Simulation summary

ZrNF (P21/c) by HSE → volume 12.6 Å3/atom
RbBaBi (Pnma) by r²SCAN → volume 48.0 Å3/atom